Calculated properties

According to r²SCAN, neutral Sc_Pd in cubic Sc₂PdAg [Fm3̄m] (cell size N_atoms = 32) has a density of states N(E) averaged over approximately E_F ± 0.4 eV of 0.802 states/eV per atom.
At the HSE level, a neutral La vacancy in LaN2 [I4/mmm] (24-atom cell) shows a density of states N(E) averaged over approximately E_F ± 0.4 eV of 0.430 states/eV per atom.
According to DFT-LDA, neutral Hᵢ in cubic NbCo₄Ag [F4̄3m] (cell size N_atoms = 24) has a density of states N(E) averaged over approximately E_F ± 0.4 eV of 1.355 states/eV per atom, a spin polarisation near the Fermi level of -40.68 %, a net spin magnetic moment per cell of 10.08 μ_B and a largest local spin magnetic moment μ_spin of 0.880 μ_B.
At the r2SCAN+SOC level, Pb_Nb in trigonal diniobium carbide (Nb₂C) [P3̄m1] (substituted fraction x = 1/18) shows a density of states N(E) averaged over approximately E_F ± 0.4 eV of 0.382 states/eV per atom.
According to HSE, Cd_In in tetragonal BaMgPt₂In [I4̄m2] (substituted fraction x = 1/5) has a density of states N(E) averaged over approximately E_F ± 0.4 eV of 0.394 states/eV per atom.
At the r²SCAN level, neutral Ga_Pt in monoclinic Rh₃PtGa₂ [P2/m] (cell size N_atoms = 24) shows a density of states N(E) averaged over approximately E_F ± 0.4 eV of 0.607 states/eV per atom.
According to PBEsol+SOC, Zn_V in A15 V₃Pd (16.7% Zn doping) has a density of states N(E) averaged over approximately E_F ± 0.4 eV of 1.087 states/eV per atom.
At the DFT-LDA level, neutral V_Zr in orthorhombic Sc₂ZrCoCu₂Al₃ [Amm2] (cell size N_atoms = 36) shows a density of states N(E) averaged over approximately E_F ± 0.4 eV of 0.849 states/eV per atom.
At the GGA-PBEsol level, trigonal Ta₄Mo₄Si₄BC₁₁ [P3m1] shows a density of states N(E) averaged over approximately E_F ± 0.4 eV of 0.433 states/eV per atom.
At the r²SCAN level, Ge substituting for Sn in IrSn [P-3m1] (1 in 18) shows a density of states N(E) averaged over approximately E_F ± 0.4 eV of 0.375 states/eV per atom.
At the optB88-vdW level, trigonal Hf₃Zr₃ZnBi₂ [P31m] shows a density of states N(E) averaged over approximately E_F ± 0.4 eV of 0.674 states/eV per atom.
At the HSEsol level, Ga_Zn in monoclinic La₃Pt₄Zn₄ [C2/m] (substituted fraction x = 1/12) shows a density of states N(E) averaged over approximately E_F ± 0.4 eV of 0.425 states/eV per atom.
According to r2SCAN+SOC, orthorhombic Sr₃MgPd₃ [Cmcm] has a density of states N(E) averaged over approximately E_F ± 0.4 eV of 0.423 states/eV per atom.
According to r2SCAN+SOC, Rh_Zr in AlB2-type zirconium diboride (substituted fraction x = 1/8) has a density of states N(E) averaged over approximately E_F ± 0.4 eV of 0.218 states/eV per atom.
At the HSE level, neutral Biᵢ in tetragonal LaSnBi₂ [P4/mmm] (cell size N_atoms = 32) shows a density of states N(E) averaged over approximately E_F ± 0.4 eV of 0.427 states/eV per atom.
At the r²SCAN level, neutral V_Ti (site 2 of 2) in orthorhombic Ti₃ZnO [Cmcm] (cell size N_atoms = 30) shows a density of states N(E) averaged over approximately E_F ± 0.4 eV of 0.688 states/eV per atom.